trigonal Mg2HfPt3 (space group P-3m1); r2SCAN; lattice constant a: 4.559 Å; lattice constant c: 11.09 Å; density: 13.51 g/cm³; mean distance to the nearest neighbour: 2.740 Å; shortest distance between two atoms: 2.695 Å
monoclinic In6GaBi2 (space group C2/m); r2SCAN; lattice constant a: 11.15 Å; lattice constant b: 5.583 Å; lattice constant c: 9.613 Å; density: 7.901 g/cm³; mean distance to the nearest neighbour: 3.118 Å; β of the conventional cell: 124.3 °